DFT results

Formula & Space group & System & Theory & Result \\
\hline
Y2Co4GaGe3 & P-4m2 & - & GAM & DOS near EF (about ±0.4 eV) 0.818 states/eV per atom \\
Co8Ge & I4/mmm & - & r2SCAN+rVV10 & DOS near EF (about ±0.4 eV) 0.772 states/eV per atom; electron spin polarization in an energy window around EF -63.27 %; maximum site-projected spin moment 1.869 Bohr magnetons \\
AsP3 & No. 160 & selenium at the arsenic position, 1 in 16 & optPBE-vdW & DOS near EF (about ±0.4 eV) 0.205 states/eV per atom \\
Rh4FeMg2Ge & No. 123 & - & r2SCAN+rVV10 & DOS near EF (about ±0.4 eV) 0.234 states/eV per atom; electron spin polarization in an energy window around EF 0.33 %; maximum site-projected spin moment 3.531 Bohr magnetons \\
Zn2PdPt5 & No. 55 & - & DFT (PBEsol) & DOS near EF (about ±0.4 eV) 0.788 states/eV per atom \\
Y4Zn3Al & R-3m & Mg substituting for Zn (site 2 of 2), 8.33% Mg & r2SCAN+SOC & DOS near EF (about ±0.4 eV) 0.694 states/eV per atom \\
CrTi4CN4 & No. 160 & lead at the titanium position (site 2 of 4), 1 in 16 & r2SCAN meta-GGA & DOS near EF (about ±0.4 eV) 0.348 states/eV per atom; electron spin polarization in an energy window around EF -4.54 %; net spin magnetisation per cell 10.01 Bohr magnetons; maximum site-projected spin moment 2.442 Bohr magnetons \\
Ba2Zr6O13 & C2/m & neutral Ba vacancy, 42-atom cell & HSE06 hybrid DFT & DOS near EF (about ±0.4 eV) 0.020 states/eV per atom \\
Ti6Ni7Al16 & Fm-3m & neutral Ni vacancy (site 2 of 2), 29-atom cell & HSE06 hybrid DFT & DOS near EF (about ±0.4 eV) 0.296 states/eV per atom \\
Zn4Cu4Li & No. 139 & - & r2SCAN meta-GGA & DOS near EF (about ±0.4 eV) 0.257 states/eV per atom \\
Ag5Y & No. 216 & neutral antisite yttrium on the silver sublattice (6-fold site), 24-atom cell & r2SCAN meta-GGA & DOS near EF (about ±0.4 eV) 0.421 states/eV per atom \\
Sn2Pd4CaSr & No. 187 & - & HSE06 hybrid DFT & DOS near EF (about ±0.4 eV) 0.372 states/eV per atom \\
AlWO4 & No. 65 & lutetium at the tungsten position, 12.5% Lu & DFT (PBEsol) & DOS near EF (about ±0.4 eV) 0.070 states/eV per atom \\
α-tantalum hemicarbide & No. 164 & sodium at the tantalum position, 1 in 18 & HSE06 hybrid DFT & DOS near EF (about ±0.4 eV) 0.239 states/eV per atom \\
SnCu3 & No. 194 & titanium at the tin position, 1 in 6 & r2SCAN+SOC & DOS near EF (about ±0.4 eV) 0.338 states/eV per atom \\
CuAuLaCa & No. 216 & yttrium at the calcium position, 1 in 8 & vdW-DF3-opt1 & DOS near EF (about ±0.4 eV) 0.671 states/eV per atom \\
Mg2Rh3In & Cmmm & neutral Mg-on-Rh antisite (next to 2 In and 6 Mg), 54-atom cell & HSE06 hybrid DFT & DOS near EF (about ±0.4 eV) 0.283 states/eV per atom \\
CoV3Ta2 & No. 166 & niobium at the vanadium position, 1 in 12 & MS-B86bl & DOS near EF (about ±0.4 eV) 1.067 states/eV per atom \\
Ir4ZrMg3 & No. 123 & ruthenium at the iridium position, 1 in 16 & MS-B86bl & DOS near EF (about ±0.4 eV) 0.496 states/eV per atom \\
titanium(II) sulfide & No. 194 & oxygen at the sulfur position, 1 in 18 & r2SCAN meta-GGA & DOS near EF (about ±0.4 eV) 0.614 states/eV per atom \\
MoTa3C2 & No. 156 & neutral vacant carbon site (next to 3 Mo and 3 Ta), 24-atom cell & AM05 & DOS near EF (about ±0.4 eV) 0.515 states/eV per atom \\
V3P & Pm-3n & - & HISS & DOS near EF (about ±0.4 eV) 0.302 states/eV per atom \\
Ni7Pd4Fe & No. 10 & - & r2SCAN meta-GGA & DOS near EF (about ±0.4 eV) 0.975 states/eV per atom; electron spin polarization in an energy window around EF -71.89 %; maximum site-projected spin moment 3.389 Bohr magnetons; enthalpy of mixing ΔH_mix from the Cmmm end members Fe5Ni7 and Pd5Ni7 -29.12 meV atom⁻¹ \\
NiMg11Sr & No. 2 & neutral interstitial nickel, 26-atom cell & HSEsol & DOS near EF (about ±0.4 eV) 0.401 states/eV per atom \\
In3Pt2 & No. 164 & tin at the indium position (11-fold site), 1 in 18 & DFT (PBEsol) & DOS near EF (about ±0.4 eV) 0.267 states/eV per atom \\
Fe4YAs2 & No. 136 & germanium at the arsenic position, 1 in 8 & r2SCAN meta-GGA & DOS near EF (about ±0.4 eV) 0.479 states/eV per atom; electron spin polarization in an energy window around EF -50.06 %; maximum site-projected spin moment 2.852 Bohr magnetons \\
In2HgAgPd4Sc8 & No. 10 & - & r2SCAN meta-GGA & DOS near EF (about ±0.4 eV) 0.707 states/eV per atom; enthalpy of mixing ΔH_mix from the R-3m end members Sc4Pd2AgIn and Sc4Pd2HgIn 0.370 meV atom⁻¹ \\
Ba2Ga3Si & Fmmm & As substituting for Si, 1 in 4 & r2SCAN+SOC & DOS near EF (about ±0.4 eV) 0.381 states/eV per atom \\
MoTi4 & No. 2 & - & HSEsol & DOS near EF (about ±0.4 eV) 0.831 states/eV per atom \\
Al2In2N3P & No. 156 & - & r2SCAN+SOC & DOS near EF (about ±0.4 eV) 0.128 states/eV per atom \\
Ga4PdRh2Y & No. 166 & neutral vacant gallium site (10-fold site), 32-atom cell & r2SCAN meta-GGA & DOS near EF (about ±0.4 eV) 0.402 states/eV per atom \\
Pd2Nb & No. 71 & - & r2SCAN+rVV10 & DOS near EF (about ±0.4 eV) 0.601 states/eV per atom \\